Simulation summary

VNbCSn in P-6m2
functional: PBEsol
remark: without LO-TO splitting
highest optical phonon frequency at Γ: 659 cm^-1

ordered Ga0.4Al0.6N in I4/mmm
functional: PET-OMAD-S (machine-learned potential)
average volume per atom: 8.8 A^3/atom

Ga3BP4 in R3m
functional: r2SCAN
formation energy from the elements: -0.32 eV/atom

TiAu3In2 in P4/mmm
functional: r2SCAN
magnetic moment per atom: 0.16 μ_B/atom